Computed values

According to SevenNet-0 (machine-learned potential), lithium incorporated on the sodium sublattice in cesium sodium indium fluoride (Cs2NaInF6) in Fm-3m, no. 225 (1 in 4) has a ΔE_sub of 0.17 eV. At the r2SCAN level, manganese incorporated on the osmium sublattice in RuB2-type OsB2 (1 in 8) (remark: doubtful: it includes the strain energy of another functional's geometry) shows a ΔE_sub of -0.30 eV. At the MACE-MPA-0 (machine-learned potential) level, oxygen incorporated on the nitrogen sublattice (site 1 of 3) in B2NP in Cm, no. 8 (1 in 8) shows a ΔE_sub of -2.34 eV. At the PBE level, scandium incorporated on the strontium sublattice (site 2 of 2) in ordered Sr0.6Ca0.4O in C2/m, no. 12 (1 in 9) (remark: doubtful: it includes the strain energy of another functional's geometry) shows a ΔE_sub of 0.24 eV.